## Sc at the Σ5 (210)[001] symmetric tilt grain boundary in fcc Cu, one solute atom per 0.86 nm²
RPBE results
remark: the same calculation in r2SCAN missed its lab check
E_seg,min (from a bulk Cu substitutional site, negative if bound): -0.74 eV